At the r²SCAN+rVV10 with HSE06 band edges level, an interstitial Pd atom (Pd_i) in rock-salt lead sulphide (with the pure elements as reservoirs) (remark: a lower state may be missing; not checked against measurements) shows an energy of defect formation with the Fermi level at the gap centre of 1.00 eV and a defect charge state q (EF at midgap) of 0.00 e.
According to r²SCAN with HSE06 band edges, Ag on Hf's site in HfSiO4 in I41/amd (with the pure elements as reservoirs) (remark: not checked against measurements) has an energy of defect formation with the Fermi level at the gap centre of 11.35 eV and a defect charge state q (EF at midgap) of -2 e.
According to hybrid DFT (HSE06), Pd incorporated on the In sublattice (Pd_In) in cubic ordered In0.25Al0.75P in P-43m (an ordered alloy, with the pure elements as reservoirs) (remark: a hybrid suits this metal reservoir poorly; not checked against measurements) has an energy of defect formation with the Fermi level at the gap centre of 1.78 eV, a defect charge state q (EF at midgap) of -1 e, a defect formation energy at the valence band maximum (q = +1) of 1.54 eV, a defect formation energy at the valence band maximum (q = 0) of 1.92 eV, a defect formation energy at the valence band maximum (q = -1) of 2.98 eV and a defect formation energy at the valence band maximum (q = -2) of 4.83 eV.
At the hybrid DFT (HSE06) level, Ag incorporated on the Hf sublattice (Ag_Hf) in ordered Hf0.5Zr0.5O2 in P-1 (an ordered alloy, with the pure elements as reservoirs) (remark: a hybrid suits this metal reservoir poorly; not checked against measurements) shows an energy of defect formation with the Fermi level at the gap centre of 11.56 eV, a defect charge state q (EF at midgap) of -2 e, a defect formation energy at the valence band maximum (q = +1) of 12.28 eV, a defect formation energy at the valence band maximum (q = -1) of 14.95 eV, a defect formation energy at the valence band maximum (q = -2) of 17.01 eV and a defect formation energy at the valence band maximum (q = -3) of 19.90 eV.
At the hybrid DFT (HSE06) level, interstitial Cl in Ga3AlP4 in P-43m (an ordered alloy, with the pure elements as reservoirs) (remark: a lower state may be missing; not checked against measurements) shows an energy of defect formation with the Fermi level at the gap centre of 2.62 eV, a defect charge state q (EF at midgap) of 1 e, a defect formation energy at the valence band maximum (q = +1) of 1.48 eV and a defect formation energy at the valence band maximum (q = -1) of 4.34 eV.
At the hybrid DFT (HSE06) level, Te incorporated on the P sublattice (Te_P) in cubic ordered Ga0.25Al0.75P in P-43m (an ordered alloy, with the pure elements as reservoirs) (remark: not checked against measurements) shows an energy of defect formation with the Fermi level at the gap centre of 0.62 eV, a defect charge state q (EF at midgap) of 1 e and a defect formation energy at the valence band maximum (q = +1) of -0.54 eV.
According to r²SCAN with HSE06 band edges, Pt incorporated on the Al sublattice (Pt_Al) in tetragonal ordered In0.5Al0.5P in P-4m2 (in the growth that favours it most, with chemical potentials relative to the elements of -1.34 eV for Pt and -0.98 eV for Al) (remark: not checked against measurements) has an energy of defect formation with the Fermi level at the gap centre of 2.40 eV.
At the rev-vdW-DF2 with HSE06 band edges level, Er incorporated on the Sc sublattice (Er_Sc) in C-type scandium(III) oxide (on the 24d site with 6 O neighbours at a mean 2.12 Å, with the pure elements as reservoirs) (remark: the guest's 4f shell is frozen; not checked against measurements) shows an energy of defect formation with the Fermi level at the gap centre of 0.47 eV and a defect charge state q (EF at midgap) of 0.00 e.
At the rev-vdW-DF2 with HSE06 band edges level, Ti incorporated on the Al sublattice (Ti_Al) in luzonite Ga0.75Al0.25As (an ordered alloy, with the pure elements as reservoirs) (remark: not checked against measurements) shows an energy of defect formation with the Fermi level at the gap centre of 1.11 eV and a defect charge state q (EF at midgap) of 1 e.
At the r²SCAN+rVV10 with HSE06 band edges level, W incorporated on the Sb sublattice (W_Sb) in stibnite (antimony(III) sulfide) (on the 4c site with 5 S neighbours at a mean 2.70 Å, with the pure elements as reservoirs) (remark: not checked against measurements) shows an energy of defect formation with the Fermi level at the gap centre of 0.48 eV and a defect charge state q (EF at midgap) of 2 e.
At the r²SCAN with HSE06 band edges level, interstitial Cu in ferroelectric LiTaO3 in R3c (with the pure elements as reservoirs) (remark: a lower state may be missing; the guest may have taken a host atom's site; not checked against measurements) shows an energy of defect formation with the Fermi level at the gap centre of 1.25 eV and a defect charge state q (EF at midgap) of 2 e.
At the r²SCAN+rVV10 with HSE06 band edges level, Co incorporated on the Hf sublattice (Co_Hf) in CdI2-type hafnium disulphide (with the pure elements as reservoirs) (remark: not checked against measurements) shows an energy of defect formation with the Fermi level at the gap centre of 5.22 eV and a defect charge state q (EF at midgap) of -1 e.
At the hybrid DFT (HSE06) level, an interstitial Si atom (Si_i) in tetragonal ordered Mg0.5Zn0.5Se in P-4m2 (an ordered alloy, with the pure elements as reservoirs) (remark: a lower state may be missing; not checked against measurements) shows an energy of defect formation with the Fermi level at the gap centre of 3.51 eV, a defect charge state q (EF at midgap) of 2 e, a defect formation energy at the valence band maximum (q = +2) of 0.57 eV, a defect formation energy at the valence band maximum (q = +1) of 2.16 eV, a defect formation energy at the valence band maximum (q = 0) of 3.76 eV and a defect formation energy at the valence band maximum (q = -2) of 9.55 eV.
At the r²SCAN with HSE06 band edges level, Ir on B's site in Al7BN8 in Cm (an ordered alloy, in the growth that favours it most, with chemical potentials relative to the elements of 0 eV for Ir and -1.72 eV for B) (remark: the host itself is unstable; the chemical potentials are unsure; not converged with the cell's size; not checked against measurements) shows an energy of defect formation with the Fermi level at the gap centre of 2.67 eV.
At the hybrid DFT (HSE06) level, Sn on Zn's site in MgZn7Se8 in F-43m (an ordered alloy, on the 4b site with 4 Se neighbours at a mean 2.47 Å, with the pure elements as reservoirs) (remark: not checked against measurements) shows an energy of defect formation with the Fermi level at the gap centre of 2.13 eV, a defect charge state q (EF at midgap) of 1 e, a defect formation energy at the valence band maximum (q = +2) of -0.32 eV, a defect formation energy at the valence band maximum (q = +1) of 0.88 eV and a defect formation energy at the valence band maximum (q = 0) of 2.44 eV.
According to rev-vdW-DF2 with HSE06 band edges, Ca incorporated on the Zr sublattice (Ca_Zr) in zircon-type ZrSiO4 (with the pure elements as reservoirs) (remark: not checked against measurements) has an energy of defect formation with the Fermi level at the gap centre of 3.26 eV and a defect charge state q (EF at midgap) of -2 e.
According to r²SCAN with HSE06 band edges, Gd incorporated on the Ga sublattice (Gd_Ga) in cubic ordered Ga0.875Al0.125As in F-43m (an ordered alloy, on the 24g site with 4 As neighbours at a mean 2.46 Å, with the pure elements as reservoirs) (remark: the guest's 4f shell is frozen; not checked against measurements) has an energy of defect formation with the Fermi level at the gap centre of -0.29 eV and a defect charge state q (EF at midgap) of 0.00 e.
According to rev-vdW-DF2 with HSE06 band edges, Pd on Ba's site in rhombohedral BaTiO3 in R3m (with the pure elements as reservoirs) (remark: not checked against measurements) has an energy of defect formation with the Fermi level at the gap centre of 7.69 eV and a defect charge state q (EF at midgap) of 0.00 e.
According to hybrid DFT (HSE06), Al incorporated on the Mg sublattice (Al_Mg) in orthorhombic ordered Mg0.5Zn0.5O in Pmc21 (an ordered alloy, with the pure elements as reservoirs) (remark: not checked against measurements) has an energy of defect formation with the Fermi level at the gap centre of -2.14 eV, a defect charge state q (EF at midgap) of 1 e and a defect formation energy at the valence band maximum (q = +1) of -4.07 eV.
At the hybrid DFT (HSE06) level, Sc incorporated on the Y sublattice (Sc_Y) in trigonal yttrium oxide fluoride (with the pure elements as reservoirs) (remark: a hybrid suits this metal reservoir poorly; not checked against measurements) shows an energy of defect formation with the Fermi level at the gap centre of 0.71 eV, a defect charge state q (EF at midgap) of 0.00 e, a defect formation energy at the valence band maximum (q = 0) of 0.71 eV, a defect formation energy at the valence band maximum (q = -1) of 6.91 eV and a defect formation energy at the valence band maximum (q = -2) of 13.13 eV.
According to rev-vdW-DF2 with HSE06 band edges, Gd on In's site in InAl3As4 in P-43m (an ordered alloy, with the pure elements as reservoirs) (remark: the guest's 4f shell is frozen; not checked against measurements) has an energy of defect formation with the Fermi level at the gap centre of -0.50 eV and a defect charge state q (EF at midgap) of 0.00 e.
According to rev-vdW-DF2 with HSE06 band edges, interstitial H in Ge4Se3S in P-1 (an ordered alloy, with the pure elements as reservoirs) (remark: a lower state may be missing; not checked against measurements) has an energy of defect formation with the Fermi level at the gap centre of 0.85 eV and a defect charge state q (EF at midgap) of 1 e.
According to hybrid DFT (HSE06), an interstitial Na atom (Na_i) in rhombohedral bismuth(III) telluride (with the pure elements as reservoirs) (remark: a lower state may be missing; not checked against measurements) has an energy of defect formation with the Fermi level at the gap centre of -1.12 eV, a defect charge state q (EF at midgap) of 1 e and a defect formation energy at the valence band maximum (q = +1) of -1.56 eV.
According to hybrid DFT (HSE06), an interstitial Li atom (Li_i) in 3R-molybdenum(IV) sulfide (with the pure elements as reservoirs) (remark: a lower state may be missing; not checked against measurements) has an energy of defect formation with the Fermi level at the gap centre of -1.18 eV, a defect charge state q (EF at midgap) of 1 e and a defect formation energy at the valence band maximum (q = +1) of -1.83 eV.